Simulation summary

| crystal | symmetry | case | method | remark | result |
|---|---|---|---|---|---|
| platinum (Pt) | Fm-3m | kink in the B step (close-packed, with a triangular microfacet) on the (111) surface, unreconstructed, from the vicinal (9 11 5) surface with kinks 6.9 Å apart and terraces 8.0 Å wide | RPBE on rescaled PBEsol geometries | the same calculation in r2SCAN+rVV10 missed its lab check | kink creation energy 262 meV; average thermal kink spacing estimated at 25 °C for non-interacting kinks 3700 nm; average thermal kink spacing estimated at 200 °C for non-interacting kinks 85 nm; average thermal kink spacing estimated at 400 °C for non-interacting kinks 13 nm |
| cobalt (Co) | Fm-3m | kink in the B step (close-packed, with a triangular microfacet) on the (111) surface, unreconstructed, from the vicinal (13 15 7) surface with kinks 8.6 Å apart and terraces 7.1 Å wide | DFT (PBEsol) | the same calculation in r2SCAN+rVV10 missed its lab check | kink creation energy 257 meV; average thermal kink spacing estimated at 25 °C for non-interacting kinks 2700 nm; average thermal kink spacing estimated at 200 °C for non-interacting kinks 67 nm; average thermal kink spacing estimated at 400 °C for non-interacting kinks 10 nm |
| Ta | Im-3m | kink in the step along [1-11] on the (110) surface, unreconstructed, from the vicinal (17 14 -5) surface with kinks 12.3 Å apart and terraces 9.6 Å wide | DFT (PBEsol) | not checked against measurements; not converged with the slab's thickness or the k-mesh; depends on the convention for the step's length, here its perpendicular projection | kink formation energy of one of its two sorts of kink 178 meV |
| aluminum (Al) | Fm-3m | kink in the step along [011] on the (100) surface, unreconstructed, from the vicinal (29 -5 3) surface with kinks 11.4 Å apart and terraces 10.3 Å wide | DFT (PBEsol) | the same calculation in r2SCAN+rVV10 missed its lab check; not converged with the slab's thickness or the k-mesh | kink creation energy 140 meV; average thermal kink spacing estimated at 25 °C for non-interacting kinks 33 nm; average thermal kink spacing estimated at 200 °C for non-interacting kinks 4.7 nm; average thermal kink spacing estimated at 400 °C for non-interacting kinks 1.9 nm |
| copper (Cu) | Fm-3m | kink in the step along [1-10] on the (110) surface, unreconstructed, from the vicinal (10 11 -2) surface with kinks 10.1 Å apart and terraces 9.4 Å wide | DFT (PBEsol) | the same calculation in r2SCAN+rVV10 missed its lab check; not converged with the slab's thickness or the k-mesh | kink creation energy 170 meV; average thermal kink spacing estimated at 25 °C for non-interacting kinks 95 nm; average thermal kink spacing estimated at 200 °C for non-interacting kinks 8.5 nm; average thermal kink spacing estimated at 400 °C for non-interacting kinks 2.6 nm |
| titanium nitride (TiN) | Fm-3m | kink in the step along [010] on the (100) surface, unreconstructed, from the vicinal (13 -1 3) surface with kinks 6.3 Å apart and terraces 9.1 Å wide, the sort of kink that has 0.5 more N atoms than the crystal and its terraces would have | DFT (PBEsol) | not checked against measurements | kink formation energy with chemical potentials halfway between the elemental limits 385 meV |